Computed values

SnSiO3 (P2/c, monoclinic) by PBEsol (remark: without LO-TO splitting) → highest-frequency Γ mode without LO–TO splitting 1123 cm^-1
ZnB2GeO6 (R-3, rhombohedral) by MACE-MPA-0 (machine-learned potential) (remark: without LO-TO splitting) → highest-frequency Γ mode without LO–TO splitting 1190 cm^-1
GaBPAs (Pmm2, orthorhombic) by PBEsol (remark: without LO-TO splitting) → highest-frequency Γ mode without LO–TO splitting 641 cm^-1
Ag3In2 (P-3m1, trigonal) by MACE-MPA-0 (machine-learned potential) (remark: without LO-TO splitting) → highest-frequency Γ mode without LO–TO splitting 153 cm^-1
PdNb2O6 (C2/m, monoclinic) by PET-OMat-S (machine-learned potential) (remark: without LO-TO splitting) → highest-frequency Γ mode without LO–TO splitting 793 cm^-1
TiMn4Mo5 (P4/mmm, tetragonal) by PBEsol (remark: without LO-TO splitting) → highest-frequency Γ mode without LO–TO splitting 293 cm^-1
CsCrO2 (Fd-3m, cubic) by MACE-MPA-0 (machine-learned potential) (remark: without LO-TO splitting) → highest-frequency Γ mode without LO–TO splitting 555 cm^-1
Mn7Ni3 (C2/m) by PBEsol (remark: not the ground state; doubtful; without LO-TO splitting) → highest-frequency Γ mode without LO–TO splitting 289 cm^-1
Nb6W5Ni (Immm, orthorhombic) by PBEsol (remark: without LO-TO splitting) → highest-frequency Γ mode without LO–TO splitting 259 cm^-1
Ru7Al3 (C2/m, monoclinic) by PBEsol (remark: without LO-TO splitting) → highest-frequency Γ mode without LO–TO splitting 353 cm^-1
Cu4S3Se (P-4m2) by MACE-MPA-0 (machine-learned potential) (remark: without LO-TO splitting) → highest-frequency Γ mode without LO–TO splitting 276 cm^-1
HfRh5 (Cmmm) by PBEsol (remark: without LO-TO splitting) → highest-frequency Γ mode without LO–TO splitting 225 cm^-1